Computed values

Calculations on the gas-phase reaction SiH3(StBu) → SiH3 + StBu with CCSD(T)//PBE0-D3(BJ) (remark: not checked against measurements) yield a bond dissociation enthalpy at 298 K of 349.2 kJ/mol.
With HSE06 on r²SCAN geometries, we obtain for an extra Cu atom in amorphous Y2O3 (charge 0, mean over cells) (remark: not checked against measurements; a learned potential made the glass; charge or spin leaves the guest in some cells) a barrier to migrate 10 Å from its lowest site of 2.84 eV.
With DD-r²SCAN, we obtain for the complex formed by a N-on-O substitution and a missing O atom in rutile SnO2 (P4_2/mnm) (in its lowest form at each charge) (remark: the supercell may bias an open shell's anisotropy; not checked against measurements) a lowest principal value of the elastic dipole (positive if it expands the crystal) (charge +2, Fermi level at the valence band top) of -5.4 eV, a middle principal value of the elastic dipole (positive if it expands the crystal) (charge +2, Fermi level at the valence band top) of 11.2 eV and a highest principal value of the elastic dipole (positive if it expands the crystal) (charge +2, Fermi level at the valence band top) of 13.4 eV.
With ωB97M-V/SMD//B3LYP-D4 with no outer waters, we obtain for [TaO(C2H4NO2)(OH)3]− in water (distorted octahedral, singlet, ligand bound by 1 amine N and 1 carboxyl O; ligand, in any protonation state: glycinate) an intrinsic atomic orbital charge on Ta of 1.87 e, an intrinsic atomic orbital charge on the glycinate ligand of -0.54 e, an intrinsic atomic orbital charge on the oxo ligand of -0.85 e, a mean intrinsic atomic orbital charge per hydroxide ligand of -0.49 e and an intrinsic atomic orbital charge on the most positive H of 0.404 e.
Calculations on CrB-type HfAl with DFT (PBEsol) (remark: not checked against measurements) yield a ballistic conductance per area (across the (001) plane) of 0.435 ×10¹⁵ S/m², a ballistic conductance per area (across the (100) plane) of 0.831 ×10¹⁵ S/m², a ballistic conductance per area (across the (010) plane) of 0.416 ×10¹⁵ S/m², a ballistic conductance per area (across the (110) plane) of 0.815 ×10¹⁵ S/m², a ballistic conductance per area (across the (101) plane) of 0.746 ×10¹⁵ S/m² and a ballistic conductance per area (across the (011) plane) of 0.431 ×10¹⁵ S/m².
With r²SCAN+rVV10, we obtain for SiMe4 adsorbed on bare rutile TiO2(110) (coverage 0.87 per nm², intact) a shortest bond from adsorbate C to surface Ti of 2.95 Å.
With DFT (PBEsol), we obtain for ZrO2:Ce (Pca2₁, Ce on 6.25% of cation sites) ((111) film at -2% biaxial strain, one quasi-random Zr30Ce2O64 cell, lowest unconstrained path found for polarization reversal in 32 formula units) (remark: not checked against measurements) a switching barrier of 14.6 meV per formula unit.
Calculations on the reaction Ge-H* + AsH3 → Ge-AsH2* + H2 on Si0.5Ge0.5(100)-(2×1), with one H on each dimer atom (1.22 nm² cell) with HSE06-D3(BJ)//r²SCAN+rVV10 (remark: not checked against measurements; one random arrangement of the alloy) yield a reaction energy (from the separated reactants to the adsorbed products) of -0.67 eV, a reaction energy (from the separated reactants to the separated products) of -0.61 eV and a desorption energy of the gaseous product of 0.06 eV.
With LC-ωPBE-D3(BJ)/SMD//B3LYP-D4, we obtain for the aqueous cleavage of the Si-N bond of Si(NH2)2(OH)-NHSiH3 (a cluster model of silicon nitride) by acetic acid (3 further explicit waters, etchant at 1 mol/L, associative path) (remark: this method missed its lab check; in ωB97M-V/SMD it lies below a neighboring minimum, so is no barrier from that side) a Gibbs energy of the third transition state relative to the separated reactants (H transfer, 25 °C) of -15.5 kJ/mol.
Calculations on an added Cl atom (bonded to 3 Al at 2.26 to 2.44 Å; 5.2 Å into the amorphous Al2O3 from the interface) at an O vacancy with added Cl (charge +1; 5.2 Å into the amorphous Al2O3 from the interface) in a stack of amorphous Al2O3 on amorphous InGaZnO4 with r²SCAN ΔSCF on HSE06 geometries (remark: atoms' shifts narrowly missed their lab check; one small model of the interface) yield a core-level Cl 2p3/2 binding energy (from the valence band maximum of amorphous InGaZnO4, calibrated to one measured line) of 198.56 eV.
With r²SCAN+rVV10, we obtain for a free-standing (111) film of 8 cation layers cut from rhombohedral (R3) HfO2 (indexed on a 5.1 × 5.1 × 5.1 Å cell, bare, faces named by its polarization as cut) (remark: not checked against measurements; the film left that phase as it relaxed, and what it became depends on the search) a mean bond length of O bound to 2 cations (at the polarization's positive face) of 2.01 Å, a mean Bader charge of O bound to 2 cations (at the polarization's positive face) of -1.29 e, a mean bond length of O bound to 3 cations (at the polarization's positive face) of 2.15 Å, a mean Bader charge of O bound to 3 cations (at the polarization's positive face) of -1.34 e, a mean bond length of O bound to 4 cations (at the polarization's positive face) of 2.16 Å and a mean Bader charge of O bound to 4 cations (at the polarization's positive face) of -1.34 e.
Calculations on GaEt3 adsorbed on bare Pt(111) (coverage 0.94 per nm², reacted: split into GaC2H5 (on Pt) and 2 × C2H5 (on Pt), 2 Ga-C bonds opened) with r²SCAN+rVV10 (remark: this method missed its lab check; other products may be lower) yield a reactive adsorption energy from the gas (negative if exothermic) of -4.52 eV.